DFT results

GGA-PBEsol predicts that a (0001) slab of americium(III) chloride (P63/m) (6.2 Å thick film) (remark: doubtful) has a work function of 6.1 eV.
HSE gives a (101) slab of Ir4NiY5 (P4/mmm) (9.8 Å thick film) a work function of 3.5 eV.
r²SCAN gives a (11-20) slab of CNP2Ti4 (P-3m1) (6.3 Å thick film) a work function of 4.2 eV.
GGA-PBEsol predicts that the (110) surface of Y4HfRh5 (P4/mmm) (9.4 Å film) has a work function of 3.7 eV.
GGA-PBEsol gives the (0001) surface of Pt2Au (P-3m1) (7.0 Å film) a work function of 6.1 eV.
v2-sregTM predicts that a (100) slab of Si4W3 (I4/mmm) (7.9 Å thick film) has a work function of 4.6 eV.
r²SCAN gives a (10-10)-oriented slab of EuMg2 (~11 Å thick) a work function of 2.9 eV.
HSEsol gives a (10-10) slab of dihafnium silicide (P-62m) (12.5 Å thick film) a work function of 3.9 eV.
GGA-PBEsol predicts that the (100) surface of Na3VBr6 (C2) (13.4 Å film) has a work function of 5.2 eV.
HSEsol gives the (010) surface of MoNiP (Pnma) (10.9 Å film) a work function of 4.7 eV.
r²SCAN predicts that the (100) surface of YPd7Si2 (I4/mmm) (4.0 Å film) has a work function of 4.2 eV.
MS1 gives a (010) slab of Fe3Si4 (C2/m) (9.0 Å thick film) a work function of 4.6 eV.